Calculated properties

formula	symmetry	system	functional	CBM depth below vacuum [eV]
(010) AuGaSe$_2$ surface	#33	8.5-Å-thick slab	DFT (LDA)	4.11